Simulation summary

[GGA-PBEsol] contact between Al-terminated and Al₂-terminated (110) faces of theta-phase CuAl₂ with 14.7 oxygen atoms per square nanometer in between, stacking from bottom to top, close-packed rows parallel (remark: the same calculation in r2SCAN missed its lab check; an idealized interface; the parted faces rebuild; a lower structure may exist): work of separation for the easiest cleavage plane = 1.53 J m⁻²
[LC-ωPBE-D3(BJ)/SMD//B3LYP-D4 with no outer waters] aqueous conversion of [Ga(C6H5O7)(OH)(H2O)2]⁻ (octahedral, singlet, ligand bound by 1 alcohol O and 2 carboxyl O, protonated at carboxyl O) to [Ga(C6H5O7)(OH)(H2O)]⁻ (trigonal bipyramidal, singlet, ligand bound by 1 alcohol O and 2 carboxyl O, protonated at carboxyl O), balanced by liquid water; ligand, in any protonation state: citrate (remark: not checked against measurements): standard ΔG at 25 °C = -5.2 kJ mol⁻¹
[r2SCAN+rVV10] lanthanum-doped wurtzite GaN (16.7% of cation sites), (0001) layer biaxially strained by 0%, one Ga₄₀La₈N₄₈ quasirandom cell, no configurational averaging: average Born effective charge of Ga perpendicular to the c axis = 2.69 e, mean Z*33 of Ga (3 ∥ c) = 2.79 e, average Born effective charge of La perpendicular to the c axis = 3.88 e, mean Z*33 of La (3 ∥ c) = 4.08 e, average Born effective charge of N perpendicular to the c axis = -2.89 e, mean Z*33 of N (3 ∥ c) = -3.00 e
[PBE0-D3(BJ)/SMD//B3LYP-D4 with no outer waters] formation of [Cu(C₃H₃N₂)₂]⁻ from [Cu(C₃H₄N₂)(OH)] and C₃H₃N₂⁻ in aqueous solution with release of H₂O, ligand, in any protonation state: imidazole (remark: the same calculation in ωB97M-V/SMD missed its lab check; the method's mean absolute error on like measurements is 8.8 log units): log stability constant (log₁₀ K) at 25 °C = 7.9
[LDA] lanthanum and silicon co-doped monoclinic Hf₀.₅Zr₀.₅O₂ (P21/c) on 12.5% and 6.25% of cation sites respectively, with 3.12% of O sites vacant for charge compensation, fully relaxed, single Hf₁₃Zr₁₃La₄Si₂O₆₂ SQS (remark: not checked against measurements): ΔE vs. Pca2_1 = 16.1 meV per formula unit
[r2SCAN-D4//ωB97X-D3(BJ)] gaseous MoBr2(CO)3, name: dibromotricarbonylmolybdenum (remark: a ground state's spin is unsure): electronic energy difference (triplet minus singlet) = 0.13 eV
[B2GP-PLYP-D3(BJ)//ωB97X-D3(BJ)] the gas-phase ion-pair formation e⁻ + Pt(OAc)2 → Pt(OAc)⁺ + OAc⁻ + e⁻ (remark: not checked against measurements): thermochemical threshold Eth(0 K) = 9.66 eV
[ωB97M-V//PBE0-D3(BJ)] gas-phase reaction W(NEt2)5 → W(NHEt)(NEt2)4 + C2H4 (remark: not checked against measurements): enthalpy of activation at 298 K (one step) = 272.1 kJ mol⁻¹, ΔG‡ (298 K, 1 bar), one step = 271 kJ mol⁻¹, ΔG‡ (500 K, 1 bar), one step = 270 kJ mol⁻¹, ΔG‡ (700 K, 1 bar), one step = 269 kJ mol⁻¹
[HSE06 ΔSCF on r2SCAN geometries] diamond-cubic germanium, Al substitutional adjacent to an interstitial F atom (Al_Ge–Fᵢ), at the measured lattice, charge -2, atom: Al with 1 F at 1.80 Å and 4 Ge at 2.45 to 2.58 Å, part of the defect (remark: such values missed their lab check, which had only other elements; one k-point can split like atoms by about 0.3 eV): Al 2p core-level binding energy shift relative to substitutional Al on the Ge site in charge state -1 = -0.05 eV
[PBEsol on HSE06 geometries] quartz (silicon dioxide) (P3₂21), B at the Si position (B_Si), charge 0, spin 1/2, about C1 symmetry, nucleus: Si with 4 O at 1.61 to 1.62 Å, 4.18 Å from the atom with the most spin: atomic spin population (Voronoi partitioning) = 0.000 electrons
[harmonic transition-state theory on optB88-vdW//rev-vdW-DF2] surface reaction C₂H₂_ads → CHC_ads + H_ads on single-crystal Co(0001) (remark: the same calculation in rev-vdW-DF2 missed its lab check on barriers): 200 °C forward rate constant, log10(k/s⁻¹) = 4.3, 300 °C forward rate constant, log10(k/s⁻¹) = 5.9, 400 °C forward rate constant, log10(k/s⁻¹) = 7.1, log10 kb (s⁻¹ per site, unit coverages) at 300 °C = 7.5, log10 of the probability of reaction per surface impingement from the gas at 300 °C = 0.0
[ωB97M-V//ωB97X-D3(BJ)] gaseous WOCl4(AsH3), name: (arsine)tetrachlorooxotungsten (remark: not checked against measurements; far from the other functionals): adiabatic electron affinity (AEA) = 3.70 eV
[r2SCAN ΔSCF on HSE06 geometries] HfSiO₄ film on the Si(001) substrate, mean line of the regular Si atoms inside the Si in a stack (remark: one small model of the interface): binding-energy separation between the Si 2p core level and the VBM of Si (calibrated with one measured line) = 99.30 eV
[r²SCAN] InGaZnO4 (P2/m), Tc on Ga's site, with its cations ordered, net spin 1 μB at charge +3 and 2 μB at charge +2 (remark: one charge would lose its carrier to a band; such values missed their lab check): effective phonon energy at charge +3, +3/+2 configuration coordinate = 32 meV, Franck–Condon shift dFC in charge state +2, from the geometry of charge state +3 = 0.79 eV, dimensionless Huang–Rhys coupling constant S for the defect relaxing in charge state +2 from its charge +3 geometry = 19, effective phonon energy at charge +2, +3/+2 configuration coordinate = 34 meV, emission linewidth at 0 K for electron capture by the +3 charge state = 0.46 eV
[PBEsol + Boltzmann transport] Mo/Si-terminated A15 Mo3Si(100) with one adsorbed O atom per cell, 95 Å² surface cell (remark: the same calculation in r2SCAN missed its lab check on pure metals): diffusivity of surface scattering, 1 - p (0 if perfectly specular) = 0.369, resistivity increase due to surface scattering times film thickness, per surface, for thick films, averaged over the direction of current flow = 7.33 μΩ cm nm, thickness times the resistivity added by one surface of a thick film, for current along whichever of two perpendicular surface axes is less resistive = 7.13 μΩ cm nm, size-effect resistivity increment times thickness for each surface of a thick film, current parallel to the more resistive of two mutually perpendicular surface axes = 7.52 μΩ cm nm, diffuse scattering cross section per defect = 23.8 Å², added resistivity × thickness versus the clean surface, scaled to one defect per nm² = 4.73 μΩ cm nm
[LDA] antipolar o-Hf₀.₅Zr₀.₅O₂ (Pbca), Hf₁₆Zr₁₆O₆₄ SQS supercell, one configuration, matched to the polar phase's (001) plane at +3% biaxial strain, own lowest-energy orientation (remark: not checked against measurements): relative energy with respect to the ferroelectric Pca2_1 film = -30.2 meV per formula unit
[r²SCAN] Zn-Hf co-doped wurtzite GaN with 12.5% Zn and 12.5% Hf on the cation sites, zero pressure, single Ga₃₆Zn₆Hf₆N₄₈ SQS realization, uniform (no nucleation or domain walls) switching through the layered hexagonal structure (remark: the same calculation in r2SCAN+rVV10 missed its lab check; real films switch at far lower fields): intrinsic coercive field for forward switching, from the steepest slope of the energy path = 25.6 MV/cm, intrinsic coercive field from the maximum slope of the switching path, backward = 26.8 MV/cm
[rev-vdW-DF2] TaN(10-11) surface reaction CH₃C(CH)CH* → CH₃C(C)CH* + H* (ε phase, N-terminated slab) (remark: this method missed its lab check; the barrier may be far too high, as the path may not begin at the reactant's lowest pose): forward activation barrier from the adsorbed reactant = 0.94 eV
[r2SCAN+rVV10] amorphous WO3 with 4.1 OH per nm² (a model of tungsten's native oxide), tetraisopropoxohafnium adsorbed, 1.46 nm² cell (remark: not checked against measurements; one patch of a glass that a learned potential made): molecular adsorption energy (negative if bound) = -2.45 eV
[PW6B95-D3(BJ)//ωB97X-D3(BJ)] homogeneous gas-phase silylation step Ga(C₂H₅)₃ + Si₂H₆ → Ga(C₂H₅)₂(SiH₃) + SiH₃CH₂CH₃ (remark: not checked against measurements): activation enthalpy at 298 K relative to the separated reactants on the singlet surface = 111.8 kJ mol⁻¹
[harmonic transition-state theory on rev-vdW-DF2] CCHCO(a) → CHC(a) + CO(a) on the iridium (211) surface (remark: this method missed its lab check on barriers): 200 °C forward rate constant, log10(k/s⁻¹) = 9.6, 300 °C forward rate constant, log10(k/s⁻¹) = 10.3, 400 °C forward rate constant, log10(k/s⁻¹) = 10.7, log10 kb (s⁻¹ per site, unit coverages) at 300 °C = -2.3
[rev-vdW-DF2] CH₂CO(a) → CH₂(a) + CO(a) on the ruthenium (10-15) surface (remark: not checked against measurements): energy change of the surface reaction, each species adsorbed on its own = -0.54 eV
[LAK on r2SCAN geometries] amorphous In-Ga-Zn oxide (In:Ga:Zn = 3:1:1), Zn atom (bonded to 4 O; 3.42 Å from the defect) at interstitial H (charge -1; as a hydroxyl; nearest metals In at 2.7 Å, In at 2.8 Å, In at 2.9 Å, Ga at 2.9 Å and Zn at 3.1 Å) (remark: such values missed their lab check; a learned potential made the glass; it may ionize in a larger cell; metals trap two of the electrons, and in HSE06 such forms are almost never as stable as charge +1; includes a lasting rearrangement of the glass): QCC C_Q for Zn-67 = 34.7 MHz
[HSE06 on r2SCAN geometries] amorphous In-Ga oxide (In:Ga = 1:2), In atom (bonded to 5 O at 2.05 to 2.28 Å), defect-free, quenched sample 1 (remark: such values missed their lab check, which had only other elements; a learned potential made the glass): ¹¹⁵In quadrupole coupling C_Q (eQV_zz/h) = -221 MHz